Simulation summary

α-Al2O3 (space group R-3c), Ru substitutional on Al, charge +2, spin 3/2, about C3 symmetry, nucleus: Al with 6 O at 1.80 to 2.08 Å, 2.74 Å from the atom with the most spin by HSE06 => e²qQ/h of ²⁷Al 8.70 MHz, EFG asymmetry parameter η 0.00, Voronoi spin population of the atom 0.002 electrons
wurtzite AlN (space group P6_3mc), Ge–S defect pair (Ge_{Al}–S_{N}), charge +1, spin 1/2, about Cs symmetry, nucleus: Al with 4 N at 1.88 to 1.90 Å, 4.92 Å from the atom with the most spin, mean of 2 alike by HSE06 (remark: this charge is never the stable one) => e²qQ/h of ²⁷Al 1.75 MHz, EFG asymmetry parameter η 0.14, Voronoi spin population of the atom 0.005 electrons, spin-up minus spin-down s occupation in the atom's PAW sphere 0.002 electrons, integrated p spin density inside the atomic PAW sphere 0.002 electrons